Computed values

- orthorhombic Li$_{8}$SnGeO$_{8}$ (space group #38): MACE-MPA-0 (machine-learned potential) excess enthalpy over a mechanical mixture of Cmcm Li$_{4}$GeO$_{4}$ and Cmcm Li$_{4}$SnO$_{4}$ 3.141 meV atom⁻¹